Computed values

* Ag4PtSe3 [P-1]: r2SCAN+rVV10 formation enthalpy -0.17 eV/atom
* CrO7SiTe [P1]: r2SCAN+rVV10 formation enthalpy -1.96 eV/atom
* TiNi4P2 [P42/mnm]: DFT (r2SCAN) formation enthalpy -0.72 eV/atom
* Au3Bi2CsFr2 [R-3m]: DFT (r2SCAN) formation enthalpy -0.44 eV/atom
* Br2CaO6 [Fdd2]: DFT (r2SCAN) formation enthalpy -0.69 eV/atom; vs lab value: Br2CaO6 (phase not stated): formation enthalpy = -163.9 kcal/mol (298 K)
* AgF13Hg2Si2 [P-1]: HSEsol formation enthalpy -2.48 eV/atom
* AlCrGeSe5 [Cm]: r2SCAN+rVV10 formation enthalpy -0.65 eV/atom
* Hf3N6W [R-3]: DFT (r2SCAN) formation enthalpy -1.47 eV/atom
* GeKSe3 [Cc]: DFT (r2SCAN) formation enthalpy -0.72 eV/atom
* BaYCuO3 [P21/c]: DFT (r2SCAN) formation enthalpy -2.64 eV/atom
* Fe7GaPt4 [Pmmm]: DFT (r2SCAN) formation enthalpy -0.26 eV/atom
* Ge5Zr [Cmcm], spin polarization neglected: DFT (r2SCAN) formation enthalpy -0.17 eV/atom
* As2Se7Si [P1]: r2SCAN+rVV10 formation enthalpy -0.18 eV/atom
* AuBiO2 [P21/m]: DFT (r2SCAN) formation enthalpy -0.82 eV/atom
* Ba2NdTi3H3O6 [P63/mmc]: DFT (r2SCAN) formation enthalpy -2.44 eV/atom
* MoO12Ru2Sr4 [R-3]: DFT (r2SCAN) formation enthalpy -2.32 eV/atom
* MnP2SZr [Cmmm]: r2SCAN+rVV10 formation enthalpy -0.94 eV/atom
* YIn2N3 [Cmc21]: DFT (r2SCAN) formation enthalpy -0.63 eV/atom
* AlInO [Cc], spin polarization neglected: DFT (r2SCAN) formation enthalpy -1.77 eV/atom
* MoNi2P3Zn [P21/m]: r2SCAN+rVV10 formation enthalpy -0.49 eV/atom
* ilmenite-type magnesium metastannate: DFT (r2SCAN) formation enthalpy -2.31 eV/atom
* β-calcium tetraborate: r2SCAN0 formation enthalpy -2.86 eV/atom; vs lab value: CaB4O7 (P21/c): formation enthalpy = -798.8 kcal/mol (single crystal, 298 K)
* O5PbPd2Ti [Cmmm]: DFT (r2SCAN) formation enthalpy -1.62 eV/atom
* YCoMnO5 [C2/c]: r2SCAN+U formation enthalpy -2.26 eV/atom